| formula | symmetry | case | method | remark | electron affinity [eV] | measured |
|---|---|---|---|---|---|---|
| BaGeO₃ (barium germanate) | P2₁2₁2₁ | (100) face, Ge termination above Ba₂O₆, from the bulk band edges | HSE06 | - | 1.5 | - |
| Bi₂LaSrS₆(001) surface | P2₁/c | Bi (out of BiS) termination above S, S (out of BiS) and Sr, from the bulk band edges | HSE06 | - | 2.9 | - |
| Ag2Al2Te3Se | C2 | (001) surface, ending in Ag over Te, from the bulk band edges | HSE06 | - | 3.6 | - |
| MgGa2SiN4 | I-42m | (102) surface, ending in MgGa2SiN4 over MgGa2SiN4, from the bulk band edges | HSE06 | - | 2.4 | - |
| Ca2Mg5Si8O22F2 | C2/m | (010) surface, ending in half a plane of O over Ca, from the bulk band edges | HSE06 | - | 1.5 | - |
| scheelite-type BaMoO4 | I41/a | (001) surface, ending in 2 O over BaMo, from the bulk band edges | r2SCAN | - | 2.8 | - |
| α-MnTe | P63/mmc | (10-10) surface, ending in Te over 2 Mn, from the bulk band edges | HSE06 | - | 4.2 | - |
| Zn₂MoO₇Te(101) surface | P2₁ | O termination above OTe, MoO, 2 O, ZnO₂ and Zn, from the bulk band edges | HSE06 | - | 3.6 | - |
| Hf₂Sr₃O₇(110) surface | Ccce | O (out of SrO₂) termination above SrO (out of SrO₂) and HfO, from the bulk band edges | r2SCAN | - | 1.0 | - |
| brookite (titanium dioxide) | - | (010) face, O termination above Ti, from the bulk band edges | r2SCAN | - | 5.4 | TiO2 (phase not stated): electron affinity = 4.1 eV |
| beta-PbO | Pbcm | (100) surface, ending in Pb over O, from the bulk band edges | HSE06 | - | 2.3 | - |
| ordered Hf₀.₅Ti₀.₅O₂(112) surface | I4₁/a | O termination above 2 O, from the bulk band edges | HSE06 | - | 2.9 | - |
| La3MoO6 | R-3 | (21-34) surface, ending in LaO over LaO and O, from the bulk band edges | r2SCAN+U | - | 0.3 | - |
| Y3VO7 | C2221 | (001) surface, ending in O over O and YV, from the bulk band edges | HSE06 | - | 4.2 | - |
| Sr₆Si₂O(001) surface | P2₁/c | half a layer of O termination above 2 Sr, from the bulk band edges | r2SCAN | - | 2.2 | - |
| MoMnSr₂O₆(001) surface | I4/m | half a layer of Sr termination above O, from the bulk band edges | r2SCAN+U | - | 1.9 | - |
| alpha-PbO2-type germania(021) surface | - | O termination above O and Ge, from the bulk band edges | HSE06 | - | 5.7 | - |
| Ba2Cu3VS6 | C2/c | (100) surface, ending in Ba over 3 S, from the bulk band edges | HSE06 | - | 3.2 | - |
| FeCuLuBaO₅(103) surface | P4mm | O termination above Cu, half a layer of O and LuO, from the bulk band edges | r2SCAN+U | - | 4.3 | - |
| ordered ZnTe₀.₂Se₀.₈(001) surface | I-4m2 | half a layer of Zn termination above Se, Zn, Se, Zn, Se, Zn and Te, from the bulk band edges | HSE06 | - | 3.6 | - |
| Er₂SrS₄(100) surface | Pnma | Sr termination above S, from the bulk band edges | r2SCAN | 4f levels left out | 2.7 | - |
| ordered Cd₀.₈₇₅Zn₀.₁₂₅Te(110) surface | F-43m | Te termination above Cd₄Te₂, from the bulk band edges | HSE06 | - | 4.1 | - |
| Sr₂NiWO₆ (strontium nickel tungstate) | I4/m | (001) face, Sr₂O₂ termination above NiWO₄, from the bulk band edges | HSE06 | - | 0.7 | - |
| ThCrS₃(001) surface | Pnma | Th termination above 2 S, from the bulk band edges | r2SCAN | - | 3.2 | - |
| C₆H₁₂Ga₄O₁₈P₆(010) surface | P-1 | Ga termination above O, from the bulk band edges | r2SCAN+rVV10 | - | 2.3 | - |
| CaGeP₂O₈(11-2) surface | C2/m | O termination above O, from the bulk band edges | r2SCAN | - | 3.1 | - |
| NiNa₃H₅(110) surface | Cmcm | H termination above Na, from the bulk band edges | r2SCAN | - | 3.1 | - |
| WAl₂O₆(11-20) surface | P-31m | 3 O termination above Al₂W, from the bulk band edges | r2SCAN | - | 5.2 | - |
| PbCl2-type BaBrCl | Pnma | (100) surface, ending in Cl over Br, from the bulk band edges | HSE06 | - | 2.5 | - |
| SnP₄O₁₁(010) surface | Cmce | Sn termination above 2 O, from the bulk band edges | HSE06 | - | 1.7 | - |
| cotunnite-type PbBr2 | Pnma | (100) surface, ending in Br over Br and Pb, from the bulk band edges | HSE06 | - | 3.7 | - |
| LiBa2Cu3O6 | Fmmm | (001) surface, ending in 2 Ba over 2 O, from the bulk band edges | r2SCAN | The ionisation energy lies outside the usual range, so it may be wrong | 1.2 | - |